According to r²SCAN, the (332) surface of Zr4RuPd (I422) has a workfunction of 3.8 eV.

According to r²SCAN, a (101) slab of Ag4Ba3Sn4 (Immm) has a workfunction of 2.5 eV.